transition-state theory on optB88-vdW//r²SCAN+rVV10 (no better than guessing on published processes) gives the initial uptake of tetrakis(dimethylamido)hafnium after the inhibitor aniline (100 Pa; a layer with a one-molecule gap in each cell wherever it stays) on bare W(110) versus amorphous Si3N4 with 4.3 F and 4.3 NH per nm² (at 10 Pa precursor) (remark: r2SCAN+rVV10 missed its lab check on sticking probabilities; first steps on ideal surfaces, not a film's selectivity; one patch of a glass that a learned potential made; the limits are for a further step that takes 1 s or no time; the slab has a lower form; this approach missed its lab check on selectivity; uptake on W(110) may be too high) a lower limit of log10 of the uptake rate on W(110) over that on fluorinated Si3N4 (250 °C) of 0.1, a lower limit of log10 of the uptake rate on W(110) over that on fluorinated Si3N4 (350 °C) of 1.1, a upper limit of log10 of the uptake rate on W(110) over that on fluorinated Si3N4 (250 °C) of 1.9 and a upper limit of log10 of the uptake rate on W(110) over that on fluorinated Si3N4 (350 °C) of 3.2.